Computed values

* Ac2SeTeH2 (P-3m1, #164), same cell size and shape as Ac2SeTeF2: TASK computed lowest direct bandgap 3.404 eV
* ZnCdMnNbO6 (P1, #1), magnetic moments reversed on every other (010) plane: r2SCAN meta-GGA largest atomic spin magnetic moment 3.380 Bohr magnetons, energy relative to the FM-initialized state -3.56 meV per Mn atom